At the HSE06 level, interstitial O at the Σ5 (310)[001] symmetric tilt grain boundary in diamond-cubic Si (charge 0, one solute atom per 0.94 nm²) (remark: not checked against measurements) shows a lowest segregation energy, referenced to an interstitial site in bulk Si (negative values favour segregation) of -0.57 eV.